{"compound": "tetragonal BTO", "system": "La_Ba", "method": "r²SCAN with HSE06 band edges", "remark": "the perfect host is probably unstable at 0 K; a further charge may be stable; this method missed its lab check", "highest stable charge [e]": 1, "lowest stable charge [e]": 0.00}
{"compound": "InAl7N8", "space_group": "Cm", "system": "Hf_Al, chemically ordered alloy, 4b site, 4 N neighbors, mean bond length 1.89 Å", "method": "DD-RSH-CAM", "remark": "a lower state may be missing; a further charge may be stable; this method missed its lab check", "highest stable charge [e]": 1, "lowest stable charge [e]": 0.00}
{"compound": "cuprite (copper(I) oxide)", "system": "Ca_Cu", "method": "r²SCAN with HSE06 band edges", "remark": "a further charge may be stable; this method missed its lab check", "highest stable charge [e]": 1, "lowest stable charge [e]": 0.00}
{"compound": "monoclinic HfO2", "space_group": "P21/c", "system": "interstitial N", "method": "r²SCAN with HSE06 band edges", "remark": "a lower state may be missing; a further charge may be stable", "highest stable charge [e]": 3}
{"compound": "B-niobium(V) oxide", "system": "Mo_i", "method": "r²SCAN with HSE06 band edges", "remark": "a lower state may be missing; a further charge may be stable", "highest stable charge [e]": 6, "lowest stable charge [e]": 0.00}
{"compound": "HZO (HfZrO4)", "space_group": "P21", "system": "P_Hf, chemically ordered alloy", "method": "r²SCAN with HSE06 band edges", "remark": "this method missed its lab check", "highest stable charge [e]": 1, "lowest stable charge [e]": -1}
{"compound": "B-tantala", "system": "Bi_Ta", "method": "HSE", "remark": "the carriers may be the host's own; a charge may not be stable", "highest stable charge [e]": 2}
{"compound": "ZrO2", "space_group": "Pca21", "system": "interstitial F", "method": "r²SCAN with HSE06 band edges", "remark": "a lower state may be missing; the guest may have taken a host atom's site; a further charge may be stable", "highest stable charge [e]": 1}
{"compound": "tetragonal PTO", "space_group": "P4mm", "system": "Ru_i", "method": "r²SCAN with HSE06 band edges", "remark": "a lower state may be missing; a further charge may be stable", "highest stable charge [e]": 4, "lowest stable charge [e]": 0.00}
{"compound": "zinc-blende silicon carbide", "system": "Zr_C", "method": "DD-RSH-CAM", "remark": "a charge may not be stable", "highest stable charge [e]": 4}
{"compound": "carbon (C)", "space_group": "Fd-3m", "system": "Pb_C", "method": "DD-RSH-CAM", "highest stable charge [e]": 1, "lowest stable charge [e]": 0.00}
{"compound": "cubic yttria", "system": "K_Y, Wyckoff 8a site, 6-fold coordinated by O, mean neighbour distance 2.28 Å", "method": "r²SCAN with HSE06 band edges", "remark": "a further charge may be stable", "highest stable charge [e]": 0.00, "lowest stable charge [e]": -2}
{"compound": "α-tellurium dioxide", "system": "F_O", "method": "HSE", "remark": "this method missed its lab check", "highest stable charge [e]": 1, "lowest stable charge [e]": -1}
{"compound": "2H-tungsten diselenide", "space_group": "P63/mmc", "system": "Zr_W", "method": "DD-RSH-CAM", "remark": "a lower state may be missing", "highest stable charge [e]": 0.00}
{"compound": "zinc-blende indium arsenide", "system": "Au_In", "method": "HSE", "remark": "a charge may not be stable; this method missed its lab check", "highest stable charge [e]": 0.00, "lowest stable charge [e]": -1}
{"compound": "HfSiO4", "space_group": "I41/amd", "system": "La on Hf's site", "method": "r²SCAN with HSE06 band edges", "remark": "a further charge may be stable; this method missed its lab check", "highest stable charge [e]": 0.00, "lowest stable charge [e]": -1}